First-principles data

* Fe$_{5}$Co$_{2}$Pt in R3m, rhombohedral: MVS density of states within about 0.2 eV of the Fermi energy 0.649 states/eV per atom, electron spin polarization in an energy window around E$_{F}$ -60.49 %, largest local spin magnetic moment μ$_{spin}$ 3.003 Bohr magnetons
* Cu$_{3}$SbSe$_{4}$ in I$\bar{4}$2m, tetragonal, +1% [001] uniaxial strain: HSE06 density of states within about 0.2 eV of the Fermi energy 0.060 states/eV per atom
* NiAu$_{2}$ in Cmmm, orthorhombic: AM05 density of states within about 0.2 eV of the Fermi energy 1.208 states/eV per atom
* RhPt$_{2}$Cu$_{4}$Ni in I4/mmm, tetragonal, -1.5% (001) biaxial strain: MN15-L density of states within about 0.2 eV of the Fermi energy 1.129 states/eV per atom
* FePtSi in P6$_{3}$/mmc, hexagonal, cell parameters taken from FeNiSi: rev-vdW-DF2 density of states within about 0.2 eV of the Fermi energy 0.860 states/eV per atom, largest local spin magnetic moment μ$_{spin}$ 0.022 Bohr magnetons
* TiMoInC in P63mc: PBEsol density of states within about 0.2 eV of the Fermi energy 0.406 states/eV per atom, G$_{VRH}$ 108.2 GPa, Hill-averaged Young's modulus 267.0 GPa, C$_{11}$ 316.4 GPa, C$_{12}$ 86.20 GPa, C$_{13}$ 102.9 GPa
* TaMoNiAl in F$\bar{4}$3m, cubic, uniaxially strained by +1.5% along [001], zero transverse strain: vdW-DF-C09 density of states within about 0.2 eV of the Fermi energy 0.495 states/eV per atom, ⟨v$_{F}$⟩ 2.299 10⁵ m/s, E(ε) − E(0) 3.364 meV per atom, σ$_{uniaxial}$ (tensile > 0) 4.623 GPa
* Sr$_{3}$LaAg$_{4}$ in R$\bar{3}$m, rhombohedral: GAM density of states within about 0.2 eV of the Fermi energy 0.961 states/eV per atom
* Zr$_{2}$IrNi$_{3}$Si$_{4}$ in P$\bar{4}$m2, tetragonal, +0.5% (001) biaxial strain: r2SCAN density of states within about 0.2 eV of the Fermi energy 0.346 states/eV per atom
* Au$_{5}$Zn$_{4}$Al in P4/mmm, tetragonal, cell parameters taken from Pd$_{5}$Zn$_{4}$Al: PBEsol density of states within about 0.2 eV of the Fermi energy 0.218 states/eV per atom
* Co$_{2}$C in P$\bar{3}$1m, trigonal, cell parameters taken from Co$_{2}$N: MS0 density of states within about 0.2 eV of the Fermi energy 0.894 states/eV per atom
* Sn$_{2}$SiGe$_{2}$ in Cm, monoclinic: r2SCAN density of states within about 0.2 eV of the Fermi energy 0.029 states/eV per atom